Computed values

Compound, Space group, Method, Result
tetragonal ZnHfN₂, "I4̄2d, no. 122", PBEsol, static k value 11.7
cubic LiNi₂Si, "Fm3̄m, no. 225", AM05, mean atomic volume 10.3 Å³/atom
orthorhombic Li₃Cl₂At, "Imm2, no. 44", OFR2, mean atomic volume 24.1 Å³/atom
tetragonal Cd₄SrO₅, "I4/m, no. 87", r2SCAN, static k value 20.7